First-principles data

compound & space group & case & method & substitutional energy [eV] \\
\hline
AgAlS$_2$ & P3m1 & tin at the aluminum position, substituted fraction x = 1/9 & DFT (PBEsol) & 2.34 \\